First-principles data

1. NbPtIn (space group F-43m): r²SCAN electron band mass 0.16 m₀